DFT (r2SCAN) gives H at an interstitial site in amorphous In-Ta oxide (In:Ta = 5:1 at. ratio) (charge -1, as a hydroxyl whose O is bonded to In at 2.12 Å, In at 2.12 Å, with the next O 1.58 Å from H) (remark: a learned potential made the glass; this method's wavenumbers just missed their lab check) a harmonic O-H stretch wavenumber of 3021 cm-1, a O-H bond length of 0.996 Å and a Bader charge of H of 0.59 e. r2SCAN + harmonic transition-state theory gives a regular Ga-O bond near the interface of amorphous SiO2 on β-Ga2O3(-201) (0.0 Å into the β-Ga2O3 from interface 1, total charge 0, reaction: Ga-O + HF → Ga-F + H-O) (remark: one path at one site in one model; a route with other bond changes is lower; may include a change elsewhere in the stack; only H's modes are counted, with one too many at the saddle; no tunnelling; not checked against measurements) a kinetic isotope effect on the forward rate, hydrogen over deuterium (at 125 °C) of 1.8, a kinetic isotope effect on the forward rate, hydrogen over deuterium (at 400 °C) of 1.4, a kinetic isotope effect on the reverse rate, hydrogen over deuterium (at 125 °C) of 2.2 and a kinetic isotope effect on the reverse rate, hydrogen over deuterium (at 400 °C) of 1.6. r2SCAN ΔSCF gives the nearest metal to an H on metal at an O vacancy holding one H (charge +1) in amorphous In2O3 (remark: not checked against measurements; a learned potential made the glass; some sites include a lasting rearrangement of the glass) a scatter (1σ) of the core-level In 3d binding-energy shift (over 21 sites where that is In) of 0.21 eV. B3LYP-D4/C-PCM gives the second intermediate in the aqueous cleavage of the Ge-Ge bond of Ge(GeH3)2F-GeH3 (a cluster model of germanium) by OH⁻ (3 further explicit waters, etchant at 1 mol/L, associative path; at this point: with the bond broken and a new group on the center) a Ge-Ge distance (bond to the leaving group) of 4.159 Å, a Ge-O distance (new bond) of 1.814 Å and an angle between the new bond and the bond to the leaving group of 96 degrees. ωB97X-D3(BJ) predicts that the protolytic ligand substitution of MoI₄(g) with (CH₃)₂NNH₂(g) that produces Mo(CH₃N(CH₃)NH)I3(g) and releases HI(g) has a Mo-I distance (reacting bond in the first reactant) of 2.53 Å, a Mo-I Mayer bond order (reacting bond in the first reactant) of 1.28, a Hirshfeld charge on the Mo in the first reactant of 0.34 e, a H-N distance (reacting bond in the second reactant) of 1.01 Å and a H-N Mayer bond order (reacting bond in the second reactant) of 0.99. rev-vdW-DF2 with HSE06 band edges gives a Pb atom occupying a Zn lattice site in MgSe₂Zn (P4̄m2) (an ordered alloy, with the pure elements as reservoirs) (remark: not checked against measurements) a formation energy with Fermi level in mid gap of 1.47 eV and a most stable charge with Fermi level in mid gap of 0.00 e. r2SCAN-D4/SMD//B3LYP-D4 with 12 explicit outer waters gives the aqueous equilibrium [WO3(OH)]⁻ + C6H5NO2 ⇌ [WO2(C6H4NO2)(OH)2]⁻ (ligand, in any protonation state: picolinate) (remark: not checked against measurements, and ωB97M-V/SMD's mean absolute error on binding constants is 2.5 log units) a log10 of the equilibrium constant at 25 °C of 1.7. RPBE//rev-vdW-DF2 gives HCOOH on Ru(0001) in the presence of preadsorbed acac (2.5 ligands/nm²) (1.59 nm² cell, acac: acetylacetonate) (remark: the same calculation in rev-vdW-DF2 missed its lab check on clean surfaces; the clean surface's cell may differ in width) a change in adsorption energy from the clean surface (positive if weaker) of 0.65 eV. HSE06 ΔSCF on r2SCAN+rVV10 geometries gives a C atom (bonded to 2 H, C and Ga; one of 2 alike) of intact adsorbed GaEt3 on clean (101̄0) surface of AlN (coverage 1.08 per nm²) (remark: its lab check passed, but had no case like this; at best metastable, as a reacted form is lower) a core-level C 1s binding energy (from the vacuum level of the adsorbate-free surface, calibrated to one measured line) of 288.83 eV. HISS predicts that interstitial O near the interface of SiO2 on Si0.75Ge0.25(001) strained to Si (1.8 Å into the Si0.75Ge0.25 from interface 1, bonded to 2 Si at charge 0, bonded to 2 Si at charge -2) (remark: one site in one model; one charge is only metastable; its rebonding leaves an atom further out short of a bond; its depth differs with its charge; the same calculation in HSE06 missed its lab check) has a transition level above valence band of Si0.75Ge0.25 (-1/-2) of 1.45 eV. RPBE//rev-vdW-DF2 gives the reaction CoCp(CO)2* → Co(CO)2* + (Cp)* on Si-terminated CoSi2(111) precovered with 5.4 CH3 per nm² (1.49 nm² cell) (remark: the surface itself rearranges; DFT didn't follow the whole path) an energy of the transition state relative to the gas-phase reactant of 1.01 eV. DFT (r2SCAN) predicts that an In atom (bonded to 5 O; 3.22 Å from the defect) at an O vacancy with one H 3.6 Å away (charge -1; as H on metal; the missing O was bonded to 2 In and 1 Ga; the metals nearest to the vacant site are Zn at 1.5 Å, In at 1.9 Å, Zn at 2.1 Å, Zn at 2.6 Å and Ga at 3.0 Å) in a-InGaZnO₄ (cooling rate 270 K/ps) (remark: not checked against measurements; a learned potential made the glass; metals trap two of the electrons, and in HSE06 such forms are almost never as stable as charge +1; includes a lasting rearrangement of the glass; without the cell's charged background, about 0.2 eV higher per unit of positive charge; with the core hole its sign may differ) has an initial-state In 1s binding-energy shift (relative to its element's mean in the defect-free film) of -0.04 eV and an initial-state In 1s binding-energy shift (relative to the same atom without the defect) of -0.20 eV.